Ba6P3ICl2 in C2/m by r²SCAN+rVV10 => formation energy from the elements -1.88 eV per atom
hexagonal Nd5Co19B6 in No. 191 by r2SCAN meta-GGA => M_tot (excl. 4f) 18.89 μB per formula unit, magnetisation excluding the 4f contribution 0.59 T, P(EF) in % without 4f magnetic moments -42